First-principles data

Q: What does HISS give for H(i) in sinoite (Si2N2O) (net magnetization 1 μB (q = 0), 0 μB (q = -1)) (remark: one charge is never the lowest (negative U); this method missed its lab check)?
A: The transition level above valence band (0/-1) is 3.86 eV and the transition level below conduction band (0/-1) is 3.57 eV.

Task: estimate the r2SCAN+rVV10 + SOC result for Cr substitutional at the Zr site of freestanding single-layer 1T-ZrS2 (remark: such values missed their lab check).
Answer: transition level above valence band (+2/+1) -0.37 eV, transition level below conduction band (+2/+1) 1.86 eV, transition level relative to the vacuum level (+2/+1) -7.13 eV, transition level above valence band (+1/-1) 0.05 eV, transition level below conduction band (+1/-1) 1.45 eV and transition level relative to the vacuum level (+1/-1) -6.71 eV

Q: What does r2SCAN+rVV10 with HSE06 band edges give for La(Mo) in 2H-MoSe2 (space group P6_3/mmc, no. 194) (remark: less sure for a partly filled d or f shell; a charge may not be stable; this method missed its lab check)?
A: The transition level above valence band (-2/-3) is 1.20 eV and the transition level below conduction band (-2/-3) is 0.20 eV.

Q: What does DD-RSH-CAM give for Mg(B) in BN (space group F-43m, no. 216) (remark: not converged with the cell's size; this method missed its lab check)?
A: The transition level above valence band (+1/0) is 0.48 eV and the transition level below conduction band (+1/0) is 6.06 eV.

Task: estimate the r2SCAN+rVV10 result for a nearest-neighbor Cl_S–Cl_S pair on opposite sides of a free-standing 2H-MoS2 monolayer (remark: such values missed their lab check).
Answer: transition level above valence band (+2/+1) 0.12 eV, transition level below conduction band (+2/+1) 1.65 eV, transition level relative to the vacuum level (+2/+1) -6.04 eV, transition level above valence band (+1/0) 1.00 eV, transition level below conduction band (+1/0) 0.77 eV and transition level relative to the vacuum level (+1/0) -5.16 eV

Task: estimate the r2SCAN with HSE06 band edges result for Mg(Ce) in fluorite CeO2 (remark: r2SCAN misplaces the host's 4f levels; the host's gap may be too narrow; the carriers probably lie mostly on the host's atoms).
Answer: transition level above valence band (+1/0) 1.19 eV, transition level below conduction band (+1/0) 2.44 eV, transition level above valence band (0/-2) 1.46 eV and transition level below conduction band (0/-2) 2.17 eV

Task: estimate the HSE06 + a hydrogenic model with r2SCAN's band mass result for interstitial H in Aurivillius-phase SrBi2Ta2O9 (space group Cmc21) (remark: a lower state may be missing; the host's gap is unsure).
Answer: transition level above valence band (+1/0) 3.79 eV and transition level below conduction band (+1/0) 0.00 eV

Q: What does r2SCAN with HSE06 band edges give for Pb(Zn) in ZnO (remark: spin-orbit coupling matters here, and is left out; the host's gap may be too narrow)?
A: The transition level above valence band (+2/+1) is 0.99 eV, the transition level below conduction band (+2/+1) is 1.55 eV, the transition level above valence band (+1/0) is 1.48 eV and the transition level below conduction band (+1/0) is 1.07 eV.